First-principles data

CuNbO3F in P-1 | derived from harmonic phonons (r2SCAN, with PBEsol's Born charges) | harmonic heat capacity per volume at 298 K by r2SCAN 2.56 MJ/(m³·K)
lithium zinc phosphate (LiZnPO4) in Pnma | r²SCAN | harmonic heat capacity per volume at 298 K by r2SCAN 2.82 MJ/(m³·K)
Li4Cu2NiO5 in C2/m | derived from harmonic phonons (r2SCAN, with PBEsol+U's Born charges) | harmonic heat capacity per volume at 298 K by r2SCAN 3.47 MJ/(m³·K)